{"compound": "U2W3Si4", "space_group": "P21/c", "method": "r2SCAN", "magnetization M [Bohr magnetons per atom]": 0.49}
{"compound": "Ca2GdOsO6", "space_group": "C2/m", "method": "r2SCAN", "mean atomic volume [Å³ per atom]": 13.3}
{"compound": "TaFeAs", "space_group": "F-43m", "method": "r2SCAN", "bulk elastic modulus [GPa]": 213}
{"compound": "YZrPd2", "space_group": "P4/mmm", "method": "r2SCAN", "CIE L*": 76, "CIE 1976 a* coordinate": -2, "b* (CIELAB color)": 23, "CIELAB chroma C*": 23}